{"compound": "CrMnFeAl intermetallic", "space_group": "R3m, no. 160", "method": "DFT (r2SCAN)", "mean interband ε2 from 800 to 2500 nm": 42}
{"compound": "Zr2TiPd3 intermetallic", "space_group": "Cmmm, no. 65", "method": "DFT (r2SCAN)", "states at the Fermi level [per eV per atom]": 0.70}